Calculated properties

formula; symmetry; method; result
La4N2Se2Te; C2/m; r²SCAN; r²SCAN bandgap excluding SOC 1.26 eV
Al3Co4Fe; P4/mmm; r²SCAN; "relative change in magnetic moment per unit volumetric strain, (dM/M)/(dV/V) 0.61; bulk modulus B 192 GPa"
Al3PtY2; P63/mmc; r²SCAN; theoretical band gap Eg 0.0 eV
V4Fe3Ru; P4/mmm; r²SCAN; "per-atom electron population of the occupied V(3d) states 3.9; EF-referenced center of mass of the occupied V 3d partial DOS -2.36 eV; per-atom electron population of the occupied Fe(3d) states 6.7; EF-referenced center of mass of the occupied Fe 3d partial DOS -2.83 eV; per-atom electron population of the occupied Ru(4d) states 7.3; EF-referenced center of mass of the occupied Ru 4d partial DOS -3.66 eV"